{"compound": "CoCp(CO)2 adsorbed on fluorinated bixbyite Y2O3(111), with 3.1 bridging F per nm²", "system": "molecular adsorption, coverage 0.52 nm⁻²", "method": "r²SCAN+rVV10", "shortest bond from adsorbate Co to surface Y [Å]": 3.13, "shortest bond from adsorbate C to surface Y [Å]": 2.73, "shortest bond from adsorbate O to surface Y [Å]": 2.35, "shortest bond from adsorbate C to surface O [Å]": 1.36, "largest change in Co-C bond length on adsorption [Å]": 0.152, "largest change in C-O bond length on adsorption [Å]": 0.088}